{"formula": "clean Pd(111)", "case": "O atom (in O2; bonded to O, and to 2 Pd of the surface) of reacted O3 (split into O2 (on Pd) and O (on Pd)), coverage 0.95 per nm²", "xc": "PBEsol ΔSCF on r²SCAN+rVV10 geometries", "remark": "not checked against measurements; other products may be lower", "core-level O 1s binding-energy shift (relative to O bonded to 2 O in gaseous O3, after adding the adsorbate-free surface's work function) [eV]": -10.44}
{"formula": "hydroxylated monoclinic HfO2(-111), with 2.3 terminal OH and 2.3 bridging OH per nm²", "case": "surface O atom (bonded to 2 Hf, and to Ga of the adsorbate; 0.7 Å below the adsorbate-free surface's top heavy atom) beside the adsorbed product of the step O-GaEt2* + H2O → O-GaEt(OH)* + C2H6 (earlier: GaEt3 binds at O-H and loses Et as C2H6), coverage 0.76 per nm²", "xc": "r²SCAN+rVV10", "remark": "the product may have lower forms", "shortest O-Hf bond distance [Å]": 2.01, "longest O–Hf bond length [Å]": 2.15, "r(O_surf–Ga_ads) [Å]": 1.83}
{"formula": "amorphous In-Ga-Zn-O (In:Ga:Zn = 1:3:6)", "case": "O atom (bonded to 1 Ga and 2 Zn; 3.39 Å from the defect) at interstitial H (charge -1; as a hydroxyl; nearest metals Zn at 2.4 Å, Ga at 2.4 Å, Ga at 2.6 Å, Ga at 2.8 Å and Zn at 3.1 Å)", "xc": "DFT-r2SCAN", "remark": "such values missed their lab check; a learned potential made the glass; metals trap two of the electrons, and in HSE06 such forms are almost never as stable as charge +1", "¹⁷O quadrupolar coupling constant C_Q [MHz]": 3.86, "asymmetry parameter of the nuclear quadrupole interaction": 0.55}
{"formula": "one Mo atom adsorbed on two Pd monolayers grown pseudomorphically on W(110)", "xc": "DFT-PBEsol", "remark": "not checked against measurements; a lower site may have been missed; the adatom is metastable, as it's lower once it enters or rearranges the surface; it may sink or react before it hops; the added element's arrangement is assumed", "exchange diffusion barrier with a surface atom [eV]": 0.127}
{"formula": "bixbyite In2O3", "sg": "Ia-3", "case": "N on O's site, net spin 2 μB at charge +3 and 1 μB at charge +2", "xc": "DFT-r2SCAN", "remark": "the host also self-traps holes; such barriers missed their lab check, and real ones can be far lower", "ΔE_b for hole capture, q = +2 (classical, from potential energy curves along the configuration coordinate) [eV]": 0.09}
{"formula": "amorphous indium-gallium oxide (1:5 In:Ga)", "case": "Ga atom (bonded to 5 O; 3.82 Å from the defect) at an O vacancy holding one H (charge -1; as H on metal; the missing O was bonded to 1 In and 2 Ga; nearest metals Ga at 1.8 Å, In at 2.1 Å, Ga at 2.1 Å, Ga at 3.4 Å and Ga at 3.6 Å)", "xc": "DFT-r2SCAN", "remark": "such values missed their lab check; a learned potential made the glass; metals trap two of the electrons, and in HSE06 such forms are almost never as stable as charge +1", "⁷¹Ga NMR quadrupolar coupling parameter C_Q [MHz]": -12.3, "asymmetry parameter of the nuclear quadrupole interaction": 0.22}
{"formula": "amorphous In-Ga-Zn-O (In:Ga:Zn = 1:2:1)", "case": "Zn atom (bonded to 5 O at 1.99 to 2.14 Å), defect-free, quenched sample 5", "xc": "HSE06 on r²SCAN geometries", "remark": "such values missed their lab check; a learned potential made the glass", "⁶⁷Zn NMR quadrupolar coupling parameter C_Q [MHz]": 18.9}
{"formula": "an antiparallel bilayer of MgBr2 on ZrSe2 sliding from AbC AcB to AbC BaC stacking", "case": "sites lettered from the bottom, anions in capitals, strained to a common lattice", "xc": "optB86b-vdW", "remark": "not checked against measurements", "in-plane lattice constant [Å]": 3.786, "change in the electrostatic potential discontinuity, top-side minus bottom-side vacuum [mV]": -56.0, "switchable out-of-plane polarization P_2D (half the absolute change in dipole per area) [pC/m]": 0.248}